Computed values

Pb2ZrVO6 (I4mm) / r²SCAN+U / atomic volume: 13.6 Å3/atom
Na$_2$Cd$_2$O$_3$ (F-43m) / r²SCAN+U / net magnetization: 0.00 μB/atom
TiOCl (Pmmn) / r²SCAN+rVV10 / crystallographic density D$_x$: 3.26 g/cm^3 / formation energy ΔE$_{cp}$ relative to the most competing phases: 6 meV/atom / cohesive energy of the solid: 5.70 eV atom⁻¹ [observed: density = 3.14 g/cm³ (FeOCl type, 293 K, pycnometry)]
RuB$_3$ (P-6m2) / DFT (PBEsol) / atomic volume: 8.1 Å3/atom